DFT results

O3 adsorbed on fluorinated monoclinic HfO2(001), with 7.6 bridging F per nm², coverage 0.95 per nm², intact by ωB97M-V//r2SCAN+rVV10 (remark: not checked against measurements; one of several forms of this termination; the surface is metastable, as it has a lower form) => binding energy to the surface (negative if bound) -0.57 eV
W_Mo in free-standing monolayer 2H-MoS2 by r2SCAN+rVV10 => lowest-energy charge state for a mid-gap Fermi level 0.00 e